{"compound": "Y3Au3Sb4", "space_group": "I-43d", "method": "r2SCAN", "elastic constant C11 [GPa]": 141, "elastic constant C12 [GPa]": 58.6, "elastic constant C44 [GPa]": 43.3}
{"compound": "Ba2Pd3P", "space_group": "Pmm2", "method": "r2SCAN", "elastic constant C11 [GPa]": 101, "elastic constant C12 [GPa]": 37.4, "elastic constant C13 [GPa]": 71.6, "elastic constant C22 [GPa]": 86.2, "elastic constant C23 [GPa]": 32.6, "elastic constant C33 [GPa]": 112}
{"compound": "ScZrPd4Ga2", "space_group": "P-6m2", "method": "r2SCAN", "elastic constant C11 [GPa]": 214, "elastic constant C12 [GPa]": 130, "elastic constant C13 [GPa]": 102, "elastic constant C33 [GPa]": 215, "elastic constant C44 [GPa]": 35.5}
{"compound": "LaAsTe", "space_group": "Pnma", "method": "r2SCAN+rVV10", "elastic constant C11 [GPa]": 105, "elastic constant C12 [GPa]": 47.7, "elastic constant C13 [GPa]": 41.7, "elastic constant C22 [GPa]": 116, "elastic constant C23 [GPa]": 34.4, "elastic constant C33 [GPa]": 106}
{"compound": "La8P3SeS4", "space_group": "R-3m", "method": "r2SCAN+rVV10", "elastic constant C11 [GPa]": 141, "elastic constant C12 [GPa]": 43.8, "elastic constant C13 [GPa]": 61.9, "elastic constant C33 [GPa]": 118, "elastic constant C44 [GPa]": 66.7, "elastic constant C14 [GPa]": -26.1}
{"compound": "Y2Ga4Al3", "space_group": "Cmce", "method": "r2SCAN", "elastic constant C11 [GPa]": 155, "elastic constant C12 [GPa]": 49.0, "elastic constant C13 [GPa]": 40.9, "elastic constant C22 [GPa]": 151, "elastic constant C23 [GPa]": 44.5, "elastic constant C33 [GPa]": 163}
{"compound": "Ni5PdS8", "space_group": "F-43m", "method": "r2SCAN", "elastic constant C11 [GPa]": 161, "elastic constant C12 [GPa]": 83.2, "elastic constant C44 [GPa]": 44.1}
{"compound": "NbNi4P2", "space_group": "P42/mnm", "method": "r2SCAN", "elastic constant C11 [GPa]": 337, "elastic constant C12 [GPa]": 160, "elastic constant C13 [GPa]": 186, "elastic constant C33 [GPa]": 338, "elastic constant C44 [GPa]": 111, "elastic constant C66 [GPa]": 90.9}
{"compound": "ZrSeS", "space_group": "Pmn21", "method": "r2SCAN+rVV10", "elastic constant C11 [GPa]": 125, "elastic constant C12 [GPa]": 26.9, "elastic constant C13 [GPa]": 9.3, "elastic constant C22 [GPa]": 125, "elastic constant C23 [GPa]": 9.1, "elastic constant C33 [GPa]": 33.7}
{"compound": "Cd(N2H5)2(SO4)2", "space_group": "P-1", "method": "r2SCAN+rVV10", "elastic constant C45 [GPa]": 0.3, "elastic constant C46 [GPa]": 4.5, "elastic constant C56 [GPa]": 4.7}
{"compound": "Sr2Fe2As2N", "space_group": "C2/m", "method": "r2SCAN", "elastic constant C46 [GPa]": 4.4}
{"compound": "Ba2MgAs2", "space_group": "Ibam", "method": "r2SCAN+rVV10", "elastic constant C11 [GPa]": 57.8, "elastic constant C12 [GPa]": 35.6, "elastic constant C13 [GPa]": 27.1, "elastic constant C22 [GPa]": 78.4, "elastic constant C23 [GPa]": 16.8, "elastic constant C33 [GPa]": 78.7}
{"compound": "LaMoBO6", "space_group": "P21", "method": "r2SCAN", "elastic constant C46 [GPa]": 3.8}
{"compound": "C9H25NOPbSi2", "space_group": "P-1", "method": "r2SCAN+rVV10", "elastic constant C45 [GPa]": -0.6, "elastic constant C46 [GPa]": 0.7, "elastic constant C56 [GPa]": -1.1}
{"compound": "Ba2NiCuN", "space_group": "P4/mmm", "method": "r2SCAN", "elastic constant C11 [GPa]": 98.1, "elastic constant C12 [GPa]": 27.3, "elastic constant C13 [GPa]": 23.3, "elastic constant C33 [GPa]": 197, "elastic constant C44 [GPa]": 18.2, "elastic constant C66 [GPa]": 19.0}
{"compound": "LaHf2CuP4", "space_group": "Cmcm", "method": "r2SCAN", "elastic constant C44 [GPa]": 48.4, "elastic constant C55 [GPa]": 61.3, "elastic constant C66 [GPa]": 90.5}
{"compound": "Ti5Pd4P4", "space_group": "I4/m", "method": "r2SCAN", "elastic constant C11 [GPa]": 277, "elastic constant C12 [GPa]": 90.4, "elastic constant C13 [GPa]": 150, "elastic constant C33 [GPa]": 256, "elastic constant C44 [GPa]": 100, "elastic constant C66 [GPa]": 60.0}
{"compound": "C24H20FeN10O2", "space_group": "P-1", "method": "r2SCAN+rVV10", "elastic constant C45 [GPa]": -11.9, "elastic constant C46 [GPa]": 1.5, "elastic constant C56 [GPa]": -2.2}
{"compound": "Nb14PtGa", "space_group": "Cmmm", "method": "r2SCAN", "elastic constant C11 [GPa]": 244, "elastic constant C12 [GPa]": 156, "elastic constant C13 [GPa]": 141, "elastic constant C22 [GPa]": 245, "elastic constant C23 [GPa]": 151, "elastic constant C33 [GPa]": 258}
{"compound": "CrCo2Ir", "space_group": "Cmcm", "method": "r2SCAN", "elastic constant C11 [GPa]": 400, "elastic constant C12 [GPa]": 120, "elastic constant C13 [GPa]": 88.5, "elastic constant C22 [GPa]": 369, "elastic constant C23 [GPa]": 81.4, "elastic constant C33 [GPa]": 376}
{"compound": "ErAuAl", "space_group": "Pnma", "method": "r2SCAN", "elastic constant C44 [GPa]": 74.1, "elastic constant C55 [GPa]": 42.7, "elastic constant C66 [GPa]": 47.4}
{"compound": "SrLaZnRuO6", "space_group": "Pc", "method": "r2SCAN", "elastic constant C11 [GPa]": 250, "elastic constant C12 [GPa]": 114, "elastic constant C13 [GPa]": 136, "elastic constant C22 [GPa]": 207, "elastic constant C23 [GPa]": 112, "elastic constant C33 [GPa]": 235}
{"compound": "Ag2Zn2Al", "space_group": "C2/c", "method": "r2SCAN", "elastic constant C46 [GPa]": -6.5}
{"compound": "KSn2", "space_group": "P63/mmc", "method": "r2SCAN", "elastic constant C11 [GPa]": 51.4, "elastic constant C12 [GPa]": 19.1, "elastic constant C13 [GPa]": 19.5, "elastic constant C33 [GPa]": 52.2, "elastic constant C44 [GPa]": 16.7}
{"compound": "NiNb2Te2O10", "space_group": "P-1", "method": "r2SCAN+U", "elastic constant C45 [GPa]": -2.3, "elastic constant C46 [GPa]": -4.5, "elastic constant C56 [GPa]": 1.4}
{"compound": "Co2VIn", "space_group": "P4/mmm", "method": "r2SCAN", "elastic constant C11 [GPa]": 257, "elastic constant C12 [GPa]": 124, "elastic constant C13 [GPa]": 108, "elastic constant C33 [GPa]": 241, "elastic constant C44 [GPa]": 97.3, "elastic constant C66 [GPa]": 115}
{"compound": "Ba2Sr5", "space_group": "C2/m", "method": "r2SCAN", "elastic constant C44 [GPa]": 11.3, "elastic constant C55 [GPa]": 7.9, "elastic constant C66 [GPa]": 11.7, "elastic constant C15 [GPa]": 4.6, "elastic constant C25 [GPa]": 0.0, "elastic constant C35 [GPa]": -4.5}
{"compound": "Ba2CaSnSe4", "space_group": "P2/m", "method": "r2SCAN+rVV10", "elastic constant C11 [GPa]": 79.2, "elastic constant C12 [GPa]": 25.5, "elastic constant C13 [GPa]": 35.9, "elastic constant C22 [GPa]": 76.6, "elastic constant C23 [GPa]": 35.1, "elastic constant C33 [GPa]": 70.5}
{"compound": "PdAuO2", "space_group": "C2/m", "method": "r2SCAN", "elastic constant C44 [GPa]": 34.6, "elastic constant C55 [GPa]": 19.6, "elastic constant C66 [GPa]": 27.9, "elastic constant C15 [GPa]": 24.5, "elastic constant C25 [GPa]": 10.1, "elastic constant C35 [GPa]": -3.9}
{"compound": "Ba2Rh2In", "space_group": "C2/c", "method": "r2SCAN", "elastic constant C46 [GPa]": 2.2}
{"compound": "MgAg6Ga2", "space_group": "C2/m", "method": "r2SCAN", "elastic constant C46 [GPa]": -2.4}
{"compound": "MoCoNi6", "space_group": "Amm2", "method": "r2SCAN", "elastic constant C11 [GPa]": 304, "elastic constant C12 [GPa]": 194, "elastic constant C13 [GPa]": 201, "elastic constant C22 [GPa]": 300, "elastic constant C23 [GPa]": 183, "elastic constant C33 [GPa]": 298}